First-principles data

Compound & System & Theory & Remark & VBM depth below vacuum [eV] \\
\hline
Sc3SbAs2Se3Te6 & ultrathin sheet & WC & doubtful & 5.77 \\